DFT results

| Compound | Symmetry | Case | Theory | Result |
|---|---|---|---|---|
| ordered Si0.75Ge0.25O2 | C2 | - | optB88-vdW | mean atomic volume 13.0 Å^3/atom |
| LaNi2Sn2 | I4/mmm | pressure: 4 GPa | LDA | mean density of states in a window of roughly ±0.2 eV centred on E_F 0.761 states/eV per atom |
| HfNiGe | F-43m | (001)-plane biaxial strain: +1% | PBE | mean atomic volume 17.0 Å^3/atom |
| MoWO5 | Fmm2 | - | vdW-DF-cx+U | mean density of states in a window of roughly ±0.4 eV centred on E_F 0.407 states/eV per atom |